[DFT (PBE)] C [Fd-3m], -0.8% biaxial strain in the (001) plane: calculated minimum vertical band gap = 5.567 eV; vs experiment: unstrained C (diamond, Fd-3m): smallest direct gap 7.2 eV (298 K)
[DFT (PBE)] B4 MgSe, P = 4.5 GPa: calculated minimum vertical band gap = 2.917 eV; vs experiment: MgSe (zincblende, F-43m) at ambient pressure: band gap 4.0 eV